DFT results

r2SCAN+rVV10 predicts that perovskite-structured SrCeO₃ (stress-free, space group Pnma, pseudocubic axes a ≤ b ≤ c) (remark: not checked against measurements) has a mean bond angle at the anions that join octahedra of 144.9 degrees and a largest deviation of a cell angle from 90° of 1.6 degrees.
PBEsol gives the Ruddlesden-Popper form of Ba₃Zr₂O₇ (stress-free, space group Cmcm, the ideal Ruddlesden-Popper cell's axes a ≤ b) (remark: not checked against measurements; functionals give different space groups) a mean bond angle at the anions that join octahedra of 175.3 degrees and a largest deviation of a cell angle from 90° of 0.1 degrees.
LDA gives Ruddlesden-Popper Ca2SnO4 (stress-free, space group Pbca, the ideal Ruddlesden-Popper cell's axes a ≤ b) (remark: not checked against measurements) a mean bond angle at the anions that join octahedra of 145.5 degrees and a largest deviation of a cell angle from 90° of 2.0 degrees.
PBEsol predicts that Sr-site-substituted SrTiO₃ in the perovskite structure (4 Ca per 8 f.u.) (one quasi-random cell, (001) film at -1% biaxial strain, space group Pm, pseudocubic axes a ≤ b) (remark: not checked against measurements; the perovskite cell's tilts and polarity may come from its cation order; for one orientation of the dopants) has a mean bond angle at the anions that join octahedra of 160.5 degrees and a largest deviation of a cell angle from 90° of 0.1 degrees.
r2SCAN+rVV10 gives perovskite NaTaO3 (stress-free, space group Pnma, pseudocubic axes a ≤ b ≤ c) (remark: not checked against measurements) a mean bond angle at the anions that join octahedra of 155.4 degrees and a largest deviation of a cell angle from 90° of 0.8 degrees.
PBEsol predicts that Y/Al co-doped CaTiO₃ perovskite (6 Y replacing Ca and 6 Al replacing Ti per 8 f.u.) (one quasi-random cell, stress-free, space group Pm, pseudocubic axes a ≤ b ≤ c) (remark: not checked against measurements; the perovskite cell's tilts and polarity may come from its cation order) has a mean bond angle at the anions that join octahedra of 151.8 degrees and a largest deviation of a cell angle from 90° of 1.6 degrees.
LDA gives Sr-site-substituted SrTiO₃ in the perovskite structure (3 Ca per 8 f.u.) (one quasi-random cell, stress-free, space group Pm, pseudocubic axes a ≤ b ≤ c) (remark: not checked against measurements; the perovskite cell's tilts and polarity may come from its cation order) a mean bond angle at the anions that join octahedra of 161.9 degrees and a largest deviation of a cell angle from 90° of 0.1 degrees.